In2Ga2BAs5 (I-4m2), (100) surface, 5.9 Å film; optB88-vdW (remark: doubtful); vacuum work function: 4.8 eV
Sn2Cu3Pd4 (C2/m), (100) surface, 8.0 Å film; r²SCAN+SOC; vacuum work function: 4.5 eV
ZnCrZr2 (P4/mmm), (110) surface, 9.2 Å film; PBEsol; vacuum work function: 4.1 eV
Ti2Co2Pd (P4/mbm), (100) surface, 6.7 Å film; r2SCAN; vacuum work function: 3.9 eV
TiW4 (I4/m), (110) surface, 14.9 Å film; r²SCAN+rVV10; vacuum work function: 4.2 eV
In2ZnPd2, (100) film, about 10 Å thick (on the ordered crystal's own axes), with Sn for the outermost In; HSE06; vacuum work function: 4.7 eV
AlNiCoTa (F-43m), (110) surface, 8.3 Å film; HSE06; vacuum work function: 4.5 eV
Ir8Rh2Co (C2/m), (001) surface, 5.8 Å film; r²SCAN+rVV10; vacuum work function: 5.0 eV
InAgCa2 (Pmma), (001) surface, 10.5 Å film; MS1; vacuum work function: 3.3 eV
D019 WIr3 (P63/mmc), (10-11) surface, 6.4 Å film; PBEsol; vacuum work function: 5.0 eV
AlCoTi2 (R3m), (11-20) surface, 7.1 Å film; PBEsol; vacuum work function: 3.7 eV
UB2 (P6/mmm), (10-11) surface, 11.0 Å film; r²SCAN+D4+SOC; vacuum work function: 3.2 eV [experimental value: UB2 (P6/mmm): work function 3.3 eV (thermionic emission)]
PdRh2La2 (Immm), (100) surface, 9.1 Å film; r2SCAN; vacuum work function: 3.0 eV
Zr3Mg (Pmmn), (001) surface, 11.0 Å film; PBEsol; vacuum work function: 3.7 eV
Ag2RhMg3 (P4/mmm), (110) surface, 11.2 Å film; r2SCAN; vacuum work function: 4.0 eV
Ni2IrSb6 (P-31m), (11-20) surface, 13.3 Å film; vdW-DF-cx; vacuum work function: 4.6 eV